- the aqueous equilibrium [In(NH2OH)(H2O)5]³⁺ + NH2OH ⇌ [In(NH2OH)2(H2O)4]³⁺ + H2O, ligand, in any protonation state: hydroxylamine: LC-ωPBE-D3(BJ)/SMD//B3LYP-D4 with no outer waters (remark: the same calculation in ωB97M-V/SMD missed its lab check; the method's mean absolute error on like measurements is 8.8 log units) log10 of the association constant at 25 °C 4.6
- formation of [Cr(NH2OH)(H2O)5]³⁺ from [Cr(H2O)6]³⁺ and NH2OH in water with loss of H2O, ligand, in any protonation state: hydroxylamine: PBE0-D3(BJ)/SMD//B3LYP-D4 with no outer waters (remark: the same calculation in ωB97M-V/SMD missed its lab check; the method's mean absolute error on like measurements is 8.8 log units) log10 of the association constant at 25 °C 8.0
- formation of [Fe(C3H4N2)(H2O)5]³⁺ from [Fe(H2O)6]³⁺ and C3H4N2 in water with loss of H2O, ligand, in any protonation state: imidazole: PBE0-D3(BJ)/SMD//B3LYP-D4 with 12 explicit outer waters (remark: the same calculation in ωB97M-V/SMD missed its lab check; the method's mean absolute error on like measurements is 2.2 log units) log10 of the association constant at 25 °C 3.7
- [Pt(H2O)4]²⁺ + C6H5N3 ⇌ [Pt(C6H5N3)(H2O)3]²⁺ + H2O in water, ligand, in any protonation state: benzotriazole: PBE0-D3(BJ)/SMD//B3LYP-D4 with no outer waters (remark: the same calculation in ωB97M-V/SMD missed its lab check; the method's mean absolute error on like measurements is 8.8 log units) log10 of the association constant at 25 °C 12.7
- the aqueous equilibrium [Fe(CN)5(H2O)]²⁻ + CN⁻ ⇌ [Fe(CN)6]³⁻ + H2O, ligand, in any protonation state: cyanide: ωB97M-V/SMD//B3LYP-D4 with no outer waters (remark: this method missed its lab check; the method's mean absolute error on like measurements is 8.1 log units; a species' energy may be somewhat high, as it was relaxed in another filling of its open shell) log10 of the association constant at 25 °C 11.7, standard molar Gibbs energy of reaction at 25 °C -66.9 kJ mol⁻¹
- the aqueous equilibrium [Cu(H2PO4)(H2O)5]⁺ + H2PO4⁻ ⇌ [Cu(H2PO4)2(H2O)4] + H2O, ligand, in any protonation state: phosphate: ωB97M-V/SMD//B3LYP-D4 with no outer waters (remark: this method missed its lab check; the method's mean absolute error on like measurements is 8.1 log units) log10 of the association constant at 25 °C 7.8, standard molar Gibbs energy of reaction at 25 °C -44.8 kJ mol⁻¹
- aqueous equilibrium [Ce(H2O)9]⁴⁺ + C2H3O2⁻ ⇌ [Ce(C2H4O2)(OH)(H2O)7]³⁺ + H2O, ligand, in any protonation state: acetate: LC-ωPBE-D3(BJ)/SMD//B3LYP-D4 with no outer waters (remark: the same calculation in ωB97M-V/SMD missed its lab check; the method's mean absolute error on like measurements is 8.8 log units) log10 of the association constant at 25 °C 16.4
- formation of [Ru(C2H6O7P2)(H2O)4]⁺ from [Ru(H2O)6]³⁺ and C2H6O7P2²⁻ in aqueous solution with release of 2 H2O, ligand, in any protonation state: 1-hydroxyethane-1,1-diphosphonate: LC-ωPBE-D3(BJ)/SMD//B3LYP-D4 with no outer waters (remark: the same calculation in ωB97M-V/SMD missed its lab check; the method's mean absolute error on like measurements is 8.8 log units) log10 of the association constant at 25 °C 26.6
- formation of [Ga(C2H4NO2)(H2O)4]²⁺ and 2 H2O from [Ga(H2O)6]³⁺ and C2H4NO2⁻ in aqueous solution, ligand, in any protonation state: glycinate: LC-ωPBE-D3(BJ)/SMD//B3LYP-D4 with no outer waters (remark: the same calculation in ωB97M-V/SMD missed its lab check; the method's mean absolute error on like measurements is 8.8 log units) log10 of the association constant at 25 °C 23.3
- aqueous equilibrium [CoCl3(H2O)3]⁻ + Cl⁻ ⇌ [CoCl4]²⁻ + 3 H2O: r2SCAN-D4/SMD//B3LYP-D4 with 12 explicit outer waters (remark: the same calculation in ωB97M-V/SMD missed its lab check; the method's mean absolute error on like measurements is 1.9 log units) log10 of the association constant at 25 °C -3.0
- the aqueous equilibrium [Cu(SO4)(H2O)2]⁻ + SO4²⁻ ⇌ [Cu(SO4)2]³⁻ + 2 H2O, ligand, in any protonation state: sulfate: PBE0-D3(BJ)/SMD//B3LYP-D4 with 12 explicit outer waters (remark: the same calculation in ωB97M-V/SMD missed its lab check; the method's mean absolute error on like measurements is 2.2 log units) log10 of the association constant at 25 °C -2.0
- the aqueous equilibrium [Zn(H2O)6]²⁺ + C2H3N3 ⇌ [Zn(C2H3N3)(H2O)5]²⁺ + H2O, ligand, in any protonation state: 1,2,4-triazole: ωB97M-V/C-PCM//B3LYP-D4 with no outer waters (remark: the same calculation in ωB97M-V/SMD missed its lab check) log10 of the association constant at 25 °C 3.2
- [Ga(H2O)6]3+ + C3H10N2 = [Ga(C3H10N2)(H2O)4]3+ + 2 H2O (aqueous), ligand, in any protonation state: 1,3-diaminopropane: ωB97M-V/C-PCM//B3LYP-D4 with no outer waters (remark: the same calculation in ωB97M-V/SMD missed its lab check) log10 of the association constant at 25 °C 22.2
- formation of [La(HO2)(H2O)7]²⁺ and 2 H2O from [La(H2O)9]³⁺ and HO2⁻ in aqueous solution, ligand, in any protonation state: peroxide: PBE0-D3(BJ)/SMD//B3LYP-D4 with 12 explicit outer waters (remark: the same calculation in ωB97M-V/SMD missed its lab check; the method's mean absolute error on like measurements is 2.2 log units) log10 of the association constant at 25 °C 4.3
- binding of F⁻ to [TiF2(H2O)4]²⁺ in aqueous solution to form [TiF3(H2O)3]⁺ and H2O: DLPNO-CCSD(T)/CBS//B3LYP-D4 plus ωB97M-V/SMD solvation with no outer waters (remark: the same calculation in ωB97M-V/SMD missed its lab check; the method's mean absolute error on like measurements is 9.5 log units) log10 of the association constant at 25 °C 32.8
- the aqueous equilibrium [Bi(H2O)8]³⁺ + C3H4N2 ⇌ [Bi(C3H4N2)(H2O)7]³⁺ + H2O, ligand, in any protonation state: imidazole: PBE0-D3(BJ)/SMD//B3LYP-D4 with no outer waters (remark: the same calculation in ωB97M-V/SMD missed its lab check; the method's mean absolute error on like measurements is 8.8 log units) log10 of the association constant at 25 °C 4.0
- the aqueous equilibrium [Ni(C2O4)(H2O)4] + C2O4²⁻ ⇌ [Ni(C2O4)2(H2O)2]²⁻ + 2 H2O, ligand, in any protonation state: oxalate: r2SCAN-D4/SMD//B3LYP-D4 with no outer waters (remark: the same calculation in ωB97M-V/SMD missed its lab check; the method's mean absolute error on like measurements is 8.8 log units) log10 of the association constant at 25 °C 10.8
- aqueous equilibrium [YF4(H2O)3]⁻ + F⁻ ⇌ [YF5(H2O)]²⁻ + 2 H2O: ωB97M-V/SMD//B3LYP-D4 with 12 explicit outer waters (remark: this method missed its lab check; the method's mean absolute error on like measurements is 1.8 log units) log10 of the association constant at 25 °C -2.4, standard molar Gibbs energy of reaction at 25 °C 13.6 kJ mol⁻¹
- aqueous equilibrium [HfF5(H2O)2]⁻ + F⁻ ⇌ [HfF6]²⁻ + 2 H2O: r2SCAN-D4/SMD//B3LYP-D4 with no outer waters (remark: the same calculation in ωB97M-V/SMD missed its lab check; the method's mean absolute error on like measurements is 8.8 log units) log10 of the association constant at 25 °C 20.3
- reaction [Mn(H2O)6]²⁺ + C4H4O6²⁻ ⇌ [Mn(C4H4O6)(H2O)3] + 3 H2O in aqueous solution, ligand, in any protonation state: L-tartrate: ωB97M-V/SMD//B3LYP-D4 with 12 explicit outer waters (remark: this method missed its lab check; the method's mean absolute error on like measurements is 1.8 log units) log10 of the association constant at 25 °C 2.1, standard molar Gibbs energy of reaction at 25 °C -12.0 kJ mol⁻¹
- formation of [VCl(H2O)5]²⁺ from [V(H2O)6]³⁺ and Cl⁻ in aqueous solution with release of H2O: ωB97M-V/SMD//B3LYP-D4 with no outer waters (remark: this method missed its lab check; the method's mean absolute error on like measurements is 8.1 log units) log10 of the association constant at 25 °C 11.1, standard molar Gibbs energy of reaction at 25 °C -63.2 kJ mol⁻¹
- aqueous-phase substitution reaction [Cu(H2O)4]⁺ + C2H3N → [Cu(C2H3N)(H2O)3]⁺ + H2O, ligand, in any protonation state: acetonitrile: ωB97M-V/SMD//B3LYP-D4 with no outer waters (remark: this method missed its lab check; the method's mean absolute error on like measurements is 8.1 log units) log10 of the association constant at 25 °C 3.8, standard molar Gibbs energy of reaction at 25 °C -21.7 kJ mol⁻¹
- ligand exchange reaction [Ce(H2O)8]³⁺ + H3SiO4⁻ → [Ce(H3SiO4)(H2O)7]²⁺ + H2O in water, ligand, in any protonation state: silicate: ωB97M-V/C-PCM//B3LYP-D4 with no outer waters (remark: the same calculation in ωB97M-V/SMD missed its lab check) log10 of the association constant at 25 °C 22.7
- formation of [Al(C7H4O3)(H2O)4]⁺ from [Al(H2O)6]³⁺ and C7H4O3²⁻ in aqueous solution with release of 2 H2O, ligand, in any protonation state: salicylate: PBE0-D3(BJ)/SMD//B3LYP-D4 with 12 explicit outer waters (remark: the same calculation in ωB97M-V/SMD missed its lab check; the method's mean absolute error on like measurements is 2.2 log units) log10 of the association constant at 25 °C 16.6